formula; space group; case; functional; remark; principal ⁸⁹Y hyperfine value (smallest in size) [MHz]; principal ⁸⁹Y hyperfine value (middle in size) [MHz]; principal ⁸⁹Y hyperfine value (largest in size) [MHz]
ordered Hf0.5Zr0.5O2; #7; Y_Zr–Y_Zr center, polar orthorhombic phase, Hf and Zr in alternate (001) planes, charge -1, spin 1/2, about C1 symmetry, nucleus: Y with 7 O at 2.16 to 2.35 Å, part of the defect, 4.43 Å from the atom with the most spin; hybrid DFT (HSE06); "this charge is never the stable one; the isotropic part lacks core polarization"; -0.27; -0.32; -0.72